{"formula": "bare monoclinic ZrO2(-111)", "case": "surface Zr atom (bonded to 5 O, and to C of the adsorbate; 1.0 Å below the adsorbate-free surface's top heavy atom) beside reacted CF2 (split into CF (on O and Zr) and F (on Zr)), coverage 0.75 per nm²", "xc": "HSE06 ΔSCF on r2SCAN+rVV10 geometries", "remark": "its lab check passed, but had no case like this; other products may be lower; less sure for a transition metal in a compound", "Zr 3d5/2 chemical shift referenced to the substrate's own Zr 3d5/2 line [eV]": -0.03}